| formula | case | theory | longest carbon-carbon bond length in the adsorbate [angstrom] | Ru-C bond length of the adsorbed species [angstrom] | C-O bond length of the adsorbed species [angstrom] |
|---|---|---|---|---|---|
| Ru(Me-amd)2(CO)2 adsorbed on Ru(0001) precovered with 5.0 CH3 per nm² | 1.59 nm² cell, Me-amd: N,N'-dimethylacetamidinate | rev-vdW-DF2 | 1.50 | 2.04 | 1.27 |